DFT results

hydroxylated (1̄11) surface of monoclinic ZrO₂ with 4.5 bridging OH groups per nm², surface Zr atom (bonded to 6 O; 1.4 Å below the adsorbate-free surface's top heavy atom) beside the adsorbed product of the step O-H* + O-Hf(C5H5)(NMe2)2* → (O)2Hf(C5H5)(NMe2)* + HNMe2 (earlier: HfCp(NMe2)3 binds at O-H and loses NMe2 as HNMe2), coverage 0.75 per nm² by HSE06 ΔSCF on r2SCAN+rVV10 geometries (remark: its lab check passed, but had no case like this; the product may have lower forms; less sure for a transition metal in a compound) => Zr 3d5/2 core-level shift with respect to the substrate line 0.35 eV
α-cristobalite SiO₂(101) surface with 4.9 single silanol groups per nm², Zr atom (in Cl3H2HfO3Zr; bonded to 3 O, and to 2 O of the surface) of the adsorbed product of the step Zr-O-H* + HfCl4 → Zr-O-HfCl3* + HCl (earlier: ZrCl4 binds at O-H and loses Cl as HCl, then H2O replaces the grafted group's Cl with OH, releasing HCl (three times)), coverage 0.61 per nm² by r2SCAN ΔSCF on r2SCAN+rVV10 geometries (remark: not checked against measurements; the product may have lower forms; less sure for a transition metal in a compound) => XPS chemical shift of Zr 3d5/2 vs. Zr bonded to 4 Cl in ZrCl₄(g) -0.86 eV, initial-state Zr 3d5/2 chemical shift referenced to Zr bonded to 4 Cl atoms in the free ZrCl₄ molecule -0.58 eV, screening term in ΔE_B(Zr 3d5/2) relative to Zr bound to 4 Cl in ZrCl₄(g) -0.28 eV